Simulation summary

* bismuth(III) oxide [P-42_1c, tetragonal], H interstitial (H_i): r2SCAN with HSE06 band edges transition level above valence band (+1/0) 2.67 eV, transition level below conduction band (+1/0) 0.00 eV
* Ag3NSeO3 [R3c, rhombohedral], S replacing N (S_N): DD-RSH-CAM transition level above valence band (+1/0) 1.85 eV, transition level below conduction band (+1/0) 0.73 eV, transition level above valence band (0/-1) 1.90 eV, transition level below conduction band (0/-1) 0.68 eV
* dysprosium niobate [I4_1/a, tetragonal], Mg replacing Dy (Mg_Dy): r2SCAN with HSE06 band edges (remark: 4f levels left out) transition level above valence band (+2/+1) 0.86 eV, transition level below conduction band (+2/+1) 4.59 eV, transition level above valence band (+1/-1) 1.09 eV, transition level below conduction band (+1/-1) 4.37 eV
* Al2La4O9 [P2_1/c, monoclinic], Al interstitial (Al_i): r2SCAN with HSE06 band edges (remark: further charges may be stable) transition level above valence band (+3/+1) 4.11 eV, transition level below conduction band (+3/+1) 1.61 eV